Within r2SCAN ΔSCF, a Zn atom (neighbours O at 1.87, 1.94, 2.01 and 2.14 Å; nearest metal Ga at 2.90 Å) in amorphous InGaZnO4 of low density (5.53 g/cm³) (defect-free, quenched sample 6) (remark: not checked against measurements; a learned potential made the glass) is found to have a core-level Zn 2p binding-energy shift (relative to its element's mean in the defect-free film) of 0.35 eV. Within rev-vdW-DF2//r2SCAN+rVV10, the reaction [C2H3O2]* + HfCp2Cl2 → Cl* + [C2H3O2]Hf(C5H5)2Cl (HfCp2Cl2 = dichlorobis(cyclopentadienyl)hafnium) at a full inhibitor layer of acetic acid (bound by AcOH + OH* → C2H3O2* + H2O; 3.4 per nm²), less one molecule per cell, on amorphous SiO2 with 4.1 OH per nm² (1.45 nm² cell) (remark: not checked against measurements; one patch of a glass that a learned potential made; the slab has a lower form) is found to have a transition-state energy (relative to the separated reactants) of 1.48 eV, an activation barrier (from the adsorbed state) of 2.36 eV, a reaction energy (from the separated reactants to the adsorbed products) of -0.17 eV and a reaction energy (from the separated reactants to the separated products) of 0.40 eV.